Calculated properties

crystal, symmetry, system, method, remark, result, experimental value
Cs3BP2, "C2/c, #15", -, DFT (PBE), -, heat of formation -0.43 eV atom⁻¹, -
rubidium telluride Rb2Te3, "Pmmn, #59", -, r2SCAN meta-GGA, -, calculated energy band gap 1.04 eV, -
Na3SbS4, I-42m, -, r2SCAN meta-GGA, -, "calculated smallest direct band-gap energy E_g,dir 2.78 eV", -
silver lanthanum oxide AgLaO2, "R-3m, #166", -, DFT (PBEsol), -, heat of formation -2.20 eV atom⁻¹, -
Eu2PdTl intermetallic, "P4/mmm, #123", -, r2SCAN meta-GGA, the magnetic order is undecided, maximum atomic magnetic moment μ_max 6.84 μB; magnetic polarization J 0.00 T; absolute spin polarisation at the Fermi level 0.0 %; FM stabilisation energy against the most favourable competing order -1 meV per magnetic atom, -
lanthanum technetium oxide La2TcO5, "C2/c, #15", -, r2SCAN meta-GGA, -, magnetic moment 0.00 μB/atom, -
(C4H8O2)(Cl2), "C2/m, #12", -, HSE06+D3, -, "calculated smallest direct band-gap energy E_g,dir 3.89 eV; D_calc 1.58 g/cc", -
ScSi, Pm-3m, -, r2SCAN meta-GGA, -, D_calc 3.32 g/cc; formation energy with respect to competing phases 493 meV per atom; cohesive energy E_c 4.72 eV atom⁻¹; Fermi-level density of states 1.14 per eV per atom, "ScSi (CrB type, Cmcm): density = 3.36 g/cm³"
NbCo2Pt intermetallic, "P4/mmm, #123", -, r2SCAN+rVV10, -, volume per atom 13.1 Å³/atom, -
InCr2TaO8, Imm2, -, r2SCAN meta-GGA, -, magnetic moment 0.33 μB/atom, -
magnesium iridium arsenide MgIrAs, "P4/nmm, #129", -, r2SCAN meta-GGA, -, heat of formation -0.41 eV atom⁻¹, -
calcium thorium fluoride CaThF6, "Pmma, #51", -, r2SCAN meta-GGA, -, D_calc 6.37 g/cc; formation energy with respect to competing phases -5 meV per atom; cohesive energy E_c 6.03 eV atom⁻¹, -
NaMgI3, R-3, -, diffusion Monte Carlo on cohesion (with LDA's fixed nodes), -, DMC atomization energy per atom 2.69 eV atom⁻¹, -
thallium bismuth copper oxide TlBiCu2O4, "Imm2, #44", element: Cu, r2SCAN+U+V (U and V by linear response), -, maximum local magnetic moment (r2SCAN+U+V) 0.72 μB, -
yttrium copper iron oxide YCu4Fe3O12, "Im-3, #204", -, r2SCAN meta-GGA, -, heat of formation -1.33 eV atom⁻¹, -
BaCo2Ga4, P4/mmm, no spin, r2SCAN meta-GGA, -, D_calc 6.62 g/cc; cohesive energy E_c 3.38 eV atom⁻¹; Fermi-level density of states 0.537 per eV per atom, -